DFT results

Within HSE06, interstitial Ru in Al8SbAs7 (F-43m) (an ordered alloy) is found to have a dNN(Ru–Al) at q = +2 of 2.60 Å, a dNN(Ru–Al) at q = +1 of 2.57 Å and a dNN(Ru–Al) at q = 0 of 2.53 Å.